DFT results

With HSE06, we obtain for a nitrogen atom occupying an oxygen lattice site in cassiterite (tin dioxide) (neutral charge state with 1 unpaired electron) a distance from N to Sn (the 3 nearest Sn) of 2.10 Å, a stretching force constant between N and Sn (the 3 nearest Sn) of 9.6 eV/Å², a distance from N to O (the nearest O) of 2.66 Å and a stretching force constant between N and O (the nearest O) of 4.7 eV/Å².